Formula & Symmetry & Functional & Density ρ [g cm⁻³] & Energy relative to competing phases [meV per atom] & Cohesive energy [eV/atom] \\
\hline
AuBaFTe & P4/nmm, #129 & r²SCAN+rVV10 & 8.37 & 55 & 4.45 \\